compound; system; theory; remark; ¹⁷O QCC (C_Q) [MHz]
amorphous In-Zn oxide (In:Zn = 2:1); "O atom (bonded to 5 In; to 4 In without the defect; 2.58 Å from the defect) at interstitial H (charge -1; as H on metal; nearest metals In at 2.0 Å, In at 2.1 Å, In at 2.8 Å, In at 3.0 Å and Zn at 3.0 Å)"; HSE06 on r2SCAN geometries; "such values missed their lab check; a learned potential made the glass; usually not the lowest form at this charge; includes a lasting rearrangement of the glass"; 1.06